compound & system & theory & net atoms-in-molecules (Bader) charge on the adsorbate [e] & ΔΦ_ads [eV] \\
\hline
(dimethylamino)silane on clean Ag(111) & not dissociated, surface concentration 0.87E14 cm-2 & r²SCAN+rVV10 & 0.02 & -0.75 \\